Computed values

r2SCAN+rVV10 predicts that one Pd adatom on free-standing 1L 1H-MoS2 with one substitutional Re (Re_Mo) (adsorbed state, relaxed) (remark: the spin state depends on the k-mesh) has a Hirshfeld moment of Pd of 0.01 μB and a net spin moment of 1 μB.
PBE0-D3(BJ) gives gaseous SiMe3(OtBu) a dipole moment of 0.93 D, a HOMO energy of -7.50 eV, a computed HOMO-LUMO gap of 7.25 eV, a zero-point energy of 623.0 kJ/mol, a standard entropy at 298 K of 473 J/(mol K) and a harmonic wavenumber of the strongest infrared band of 1079 cm-1.
r2SCAN on r2SCAN+rVV10 geometries gives a C atom (in C2H4; bonded to 2 H and C, and to Si of the surface; one of 2 alike) of reacted C2H4 (inserted into a surface Si-Si bond) on Si(100)-(2×1) with one OH and one H coadsorbed on each dimer in a non-alternating arrangement along the row (areal coverage of 0.85 per square nanometer) (remark: other products may be lower) a Bader charge of C (ground state) of -0.62 e, a Bader charge of C (with the core hole, counting its charge) of -1.34 e, an adsorbate's gain of Bader electrons with the core hole (which overstates the charge transfer) of 0.37 and a range of the initial-state C 1s shifts over the like atoms (highest less lowest) of 0.09 eV.
r2SCAN+rVV10 predicts that pseudomorphic W on bare TiN(111), ending in Ti (1 monolayer) (remark: the slab's magnetism may be an artefact) has a work function of 5.08 eV, a shortest distance from the first layer to substrate Ti of 2.68 Å, a Bader charge per atom of the first layer of -0.57 e, a magnitude of the top layer's Hirshfeld spin moment per atom of 0.00 μB and a top layer's d-band centre relative to the Fermi level of 0.40 eV.
rev-vdW-DF2 predicts that Al atom adsorbed on Rh(111) at an AlF precoverage of 11.9 nm⁻² (periodic surface cell of 1.01 square nanometres) (remark: this method missed its lab check on clean surfaces; the layer rearranges into a higher form than its reference, and a lower one may exist; the search may have missed a lower arrangement of the layer) has a formation energy (against Al(s)) of 1.21 eV and a change in adsorption energy from the clean surface (positive if weaker) of 2.32 eV.
LAK on r2SCAN geometries predicts that an In atom (bonded to 6 O; 3.87 Å from the defect) at an O vacancy holding one H (charge +1; as H on metal; the missing O was bonded to 1 In and 3 Ga; nearest metals Ga at 2.0 Å, In at 2.3 Å, Ga at 2.4 Å, Ga at 2.9 Å and In at 3.6 Å) in amorphous InGaO_x (In/Ga = 1/5) (remark: such values missed their lab check, which had only other elements; a learned potential made the glass) has a quadrupole coupling C_Q of ¹¹⁵In of -181 MHz.
PBEsol ΔSCF on r2SCAN+rVV10 geometries predicts that a C atom (bonded to O and 2 C, and to Ge of the surface) of intact adsorbed acetylacetone (enol) on bare Ge(100) slab with p(2×2) dimer buckling (areal coverage of 0.78 per square nanometer) has a core-level C 1s binding energy (from the vacuum level of the adsorbate-free surface, calibrated to one measured line) of 290.38 eV.
r2SCAN on r2SCAN+rVV10 geometries gives one H2O molecule in Ga2O3 with an amorphous structure (at the minimum-energy site of one simulation cell, centre 2.59 Å from the closest atom of the guest-free glass, closest contact H···O = 1.43 Å) (remark: not checked against measurements; a learned potential made the glass; bonds of the glass change; for the intact gas, which may also react with the glass) a solution energy (from the free gas, negative if bound) of -0.76 eV.
r2SCAN on HSE06 geometries gives the Si_Ga-v_Ga complex in GaN (gallium mononitride) (charge -1, spin 1/2, about C1 symmetry, nucleus: N with 3 Ga at 1.92 to 1.93 Å, with the most spin) a quadrupole coupling eQVzz/h of ¹⁴N of 3.64 MHz and a net spin on the atom (in its Voronoi cell) of 0.789 electrons.
r2SCAN ΔSCF on r2SCAN+rVV10 geometries gives a Cl atom (bonded to B) of intact adsorbed BCl2 on Cu(111) (clean surface) (areal coverage of 1.14 per square nanometer) (remark: not checked against measurements) a core-level Cl 2p3/2 binding-energy shift (relative to Cl bonded to H in gaseous HCl, after adding the adsorbate-free surface's work function) of -3.48 eV, an initial-state part of the Cl 2p3/2 shift (relative to Cl bonded to H in gaseous HCl, after adding the adsorbate-free surface's work function) of 0.42 eV and a final-state (screening) part of the Cl 2p3/2 shift (relative to Cl bonded to H in gaseous HCl, after adding the adsorbate-free surface's work function) of -3.90 eV.
optB88-vdW//PBE0-D3(BJ) predicts that the gas-phase reaction N2H4 → NH2NH + H (remark: not checked against measurements) has a reaction enthalpy at 298 K of 326.0 kJ/mol.
B2GP-PLYP-D3(BJ)//ωB97X-D3(BJ) gives the gas-phase dissociative electron attachment e⁻ + WOF4(OMe2) → WF4(OMe2)⁻ (as loosely held pieces) + O (remark: not checked against measurements) a thermochemical threshold energy at 0 K of 6.09 eV.
rev-vdW-DF2 predicts that the reaction MoH2Cp2* → MoH2(Cp)* + (Cp)* on Mo(110) precovered with 1.7 (Cp) per nm² (periodic surface cell of 1.75 square nanometres) (remark: this method missed its lab check on clean surfaces' barriers; the barrier may be far too high, as the path may not begin at the reactant's lowest pose) has an activation barrier from the adsorbed reactant of 1.02 eV and an energy of the transition state relative to the gas-phase reactant of -3.13 eV.
DD-RSH-CAM predicts that the C_i defect in rhombohedral aluminum trifluoride (remark: the guest may have taken a host atom's site) has a distance from the C atom to its nearest neighbour, F (charge +4) of 1.28 Å.
transition-state theory on r2SCAN-D4//PBE0-D3(BJ) predicts that the gas-phase reaction Ni(dmap)2 + H2 → NiH(dmap) + Hdmap (dmap: 1-dimethylamino-2-propoxo) (remark: not checked against measurements; the saddle lies below the separated products; a ground state's spin is unsure; the products need a change of spin; oxidative addition wasn't searched) has a log10 of the rate per molecule in s⁻¹ under 100 Pa of the co-reactant (200 °C) of -9.1, a log10 of the rate per molecule in s⁻¹ under 100 Pa of the co-reactant (300 °C) of -6.8 and a log10 of the rate per molecule in s⁻¹ under 100 Pa of the co-reactant (400 °C) of -5.2.
HSE06 on r2SCAN geometries gives an In atom (bonded to 5 O; 3.17 Å from the defect) at interstitial H (charge +1; as a hydroxyl; nearest metals Ga at 2.3 Å, Zn at 2.5 Å, In at 2.7 Å, Ga at 2.7 Å and Zn at 2.8 Å) in non-crystalline In–Ga–Zn oxide with [In]:[Ga]:[Zn] = 2:1:1 (remark: such values missed their lab check, which had only other elements; a learned potential made the glass) a quadrupole coupling C_Q of ¹¹⁵In of 163 MHz.
HISS predicts that absorbed moisture (a single H2O, molecular or as two -OH groups) in amorphous indium-gallium-zinc oxide with a metal atom ratio of 4:1:1 (at a site beside a void where it rests at charge 0 as two hydroxyls, with O bonded to In at 2.17 Å, In at 2.22 Å, In at 2.26 Å, and O bonded to In at 2.24 Å, In at 2.24 Å, Fermi level at the conduction band minimum, against water vapour) (remark: a learned potential made the glass; not checked against measurements, and a related check on crystals missed; without dispersion; one site in one model; includes a lasting rearrangement of the glass) has a formation energy (charge 0) of -1.10 eV.
HISS predicts that O vacancy with added N near the amorphous SiO2/amorphous InGaZnO4 interface (z = 2.2 Å into amorphous InGaZnO4, with z = 0 at interface 1) (remark: one site in one model; not checked against measurements) has a binding energy (positive if bound) relative to a free N atom (charge 0 before and after) of 3.65 eV and a binding energy (positive if bound) relative to a free N atom (Fermi level at the CBM of amorphous InGaZnO4) of 4.87 eV.
RPBE-D3//r2SCAN+rVV10 predicts that NH3 adsorbed on an amorphous Si2N2O surface terminated with 1.7 NH2, 3.4 OH and 3.4 NH groups per nm² (coverage 0.85 × 10¹⁴ cm⁻², molecular state) (remark: not checked against measurements; one small patch, and a learned potential made the glass; the surface is metastable, as it has a lower form) has an adsorption energy (negative if bound) of -0.67 eV.
RPBE predicts that the jump of one host Au atom into a neighboring Au vacancy in Au [Fm-3m] (2.92 Å jump with fractional vector 0, 0.5, 0.5) (remark: not checked against measurements) has an energy barrier of 0.47 eV.
scalar-relativistic PBE0 predicts that an isolated pair of neutral K and Zn atoms (lowest electronic state found, relative to the separate atoms) (remark: not checked against measurements) has an interaction energy (3 Å apart) of 0.122 eV and an interaction energy (3.25 Å apart) of -0.015 eV.
HSE06 on r2SCAN geometries gives an O atom (bonded to 1 In, 2 Ga and 1 Zn at 1.81 to 2.63 Å) in amorphous InGaZnO4 with a low mass density of 5.24 g cm⁻³ (defect-free, melt-quenched sample 1) (remark: such values missed their lab check; a learned potential made the glass; the sign means little, as η is near 1) a quadrupole coupling C_Q of ¹⁷O of -3.07 MHz.
PBEsol gives La2Rh3Si5 [Ibam] (r2SCAN structure, axes c < a < b) a ballistic conductance per area (across the (001) plane) of 0.363 ×10¹⁵ S/m², a ballistic conductance per area (across the (100) plane) of 0.249 ×10¹⁵ S/m², a ballistic conductance per area (across the (010) plane) of 0.301 ×10¹⁵ S/m², a ballistic conductance per area (across the (110) plane) of 0.281 ×10¹⁵ S/m², a ballistic conductance per area (across the (101) plane) of 0.337 ×10¹⁵ S/m² and a ballistic conductance per area (across the (011) plane) of 0.355 ×10¹⁵ S/m².
LDA gives w-ZnO ((0001)-oriented film at -3% epitaxial strain, biaxial, uniform switching through the hexagonal layered (h-BN-type) phase) (remark: not checked against measurements) a switching barrier of 490.4 meV per formula unit.